Computed values

Mg₂Sn₂S₃Se (#166) was studied in PET-OMAD-S (machine-learned potential) (remark: without LO-TO splitting), where its highest optical phonon frequency at Γ equals 329 cm-1.